DFT results

Crystal & Space group & System & Functional & Remark & Line resistivity at 295 K (5 nm CD, aspect ratio 1) [uOhm cm] & Line resistivity at 295 K (10 nm CD, aspect ratio 1) [uOhm cm] & Line resistivity at 295 K (20 nm CD, aspect ratio 1) [uOhm cm] & Line resistivity at 295 K (50 nm CD, aspect ratio 1) [uOhm cm] \\
\hline
L12 LuAl3 & Pm-3m, No. 221 & orientation-averaged, single crystal, diffuse surface scattering (p = 0) & r²SCAN+SOC + a Boltzmann size-effect model & not checked against measurements; its bulk resistivity comes from a calculation that missed its lab check & 32.7 & 19.9 & 13.3 & 9.34 \\